- Ba₂TiZrO₆ in P4/mmm: DFT-PBEsol ΔEf -3.3 eV atom⁻¹